Compound & Case & Method & Remark & Relative entropy at 298 K and 1 bar (vs. separated reactants) [J/(mol K)] \\
\hline
reactant complex of the gas-phase reaction Hf(N(CH3)2)3Cp + cyclo[NHSiH2NHSiH2] → Hf(NHSiH2NHSiH2(cyclo[CHCHCHCHCH]))(N(CH3)2)3 & singlet; second reactant: a molecular model of a silazane ring of two Si; surface modeled: silicon nitride & ωB97X-D3(BJ) & a structure keeps a stray imaginary mode & -224.5 \\